Simulation summary

Compound & Space group & Functional & Average DOS within approximately ±0.2 eV of the Fermi level [states/eV per atom] \\
\hline
BiAuF6 & Fm-3m & r²SCAN & 0.454 \\